triclinic AgZn2I5 (P1, no. 1) by r²SCAN => formation energy -0.72 eV per atom